DFT results

Crystal & Symmetry & System & Theory & Result \\
\hline
CdSbSc₂Ti₂ & I4mm & - & SevenNet-l3i5 (machine-learned potential) & Voigt–Reuss–Hill shear modulus 18.78 GPa; polycrystalline Young's modulus (Hill) 52.26 GPa; elastic stiffness constant C11 91.22 GPa; elastic stiffness constant C12 76.99 GPa; elastic stiffness constant C13 69.62 GPa; elastic stiffness constant C33 105.8 GPa \\
HfO₆Sn₂ & P3̄1m & - & MACE-MPA-0 (machine-learned potential) & Voigt–Reuss–Hill shear modulus 96.05 GPa; polycrystalline Young's modulus (Hill) 245.1 GPa; elastic stiffness constant C11 310.5 GPa; elastic stiffness constant C12 129.9 GPa; elastic stiffness constant C13 136.0 GPa; elastic stiffness constant C33 231.9 GPa \\
thallium hexafluoroantimonate & R3̄m & started as C2/m & DFT (LDA) & Voigt–Reuss–Hill shear modulus 11.18 GPa; polycrystalline Young's modulus (Hill) 30.45 GPa; elastic stiffness constant C11 65.78 GPa; elastic stiffness constant C12 30.52 GPa; elastic stiffness constant C13 17.47 GPa \\
NbRu4Mo & C2/m & - & MACE-MPA-0 (machine-learned potential) & Voigt–Reuss–Hill shear modulus 57.57 GPa; polycrystalline Young's modulus (Hill) 162.6 GPa; ν_VRH 0.412; longitudinal sound speed in the polycrystalline material 5.965 km s⁻¹; v_t (polycrystal) 2.302 km s⁻¹; elastic Debye temperature θ_D 314.4 K \\
OPt₃Zr & Pm3̄m & - & DFT (r2SCAN) & Voigt–Reuss–Hill shear modulus 27.42 GPa; polycrystalline Young's modulus (Hill) 78.54 GPa; elastic stiffness constant C11 338.6 GPa; elastic stiffness constant C12 120.1 GPa; elastic stiffness constant C44 5.03 GPa; ν_VRH 0.432 \\
Ni₇Si & P6̄m2 & - & DFT (PBEsol) & Voigt–Reuss–Hill shear modulus 84.28 GPa; polycrystalline Young's modulus (Hill) 225.7 GPa; elastic stiffness constant C11 364.3 GPa; elastic stiffness constant C12 183.3 GPa; elastic stiffness constant C13 150.8 GPa; elastic stiffness constant C33 403.0 GPa \\
Sc3Se2S2 & C2/m & - & MACE-MPA-0 (machine-learned potential) & Voigt–Reuss–Hill shear modulus 31.78 GPa; polycrystalline Young's modulus (Hill) 80.17 GPa; ν_VRH 0.262; longitudinal sound speed in the polycrystalline material 5.106 km s⁻¹; v_t (polycrystal) 2.902 km s⁻¹; elastic Debye temperature θ_D 340.5 K \\
La₂O₄RbTl & P6̄m2 & - & DFT (r2SCAN) & Voigt–Reuss–Hill shear modulus 28.46 GPa; polycrystalline Young's modulus (Hill) 75.81 GPa; elastic stiffness constant C11 152.5 GPa; elastic stiffness constant C12 72.79 GPa; elastic stiffness constant C13 38.00 GPa \\
AtBa₂NaO₆ & Fm3̄m & - & PET-MAD-S 1.6 (machine-learned potential) & Voigt–Reuss–Hill shear modulus 53.00 GPa; polycrystalline Young's modulus (Hill) 130.7 GPa; elastic stiffness constant C11 161.4 GPa; elastic stiffness constant C12 41.64 GPa; elastic stiffness constant C44 48.85 GPa; ν_VRH 0.233 \\
YNiPb & P63/mmc & - & SevenNet-0 (machine-learned potential) & Voigt–Reuss–Hill shear modulus 18.39 GPa; polycrystalline Young's modulus (Hill) 51.03 GPa; elastic stiffness constant C11 118.8 GPa; elastic stiffness constant C12 94.16 GPa; elastic stiffness constant C13 59.45 GPa; elastic stiffness constant C33 72.70 GPa \\
ordered Cd₀.₈Zn₀.₂O & R3m & - & MACE-MPA-0 (machine-learned potential) & Voigt–Reuss–Hill shear modulus 18.93 GPa; polycrystalline Young's modulus (Hill) 53.18 GPa; elastic stiffness constant C11 120.3 GPa; elastic stiffness constant C12 72.15 GPa; elastic stiffness constant C13 75.52 GPa; elastic stiffness constant C33 162.1 GPa \\
ordered In₀.₈Al₀.₂As₀.₈Sb₀.₂ & Imm2 & - & DFT (r2SCAN) & Voigt–Reuss–Hill shear modulus 29.46 GPa; polycrystalline Young's modulus (Hill) 75.47 GPa; ν_VRH 0.281; theoretical Vickers hardness (H_v, empirical model) 4.448 GPa; longitudinal sound speed in the polycrystalline material 4.276 km s⁻¹ \\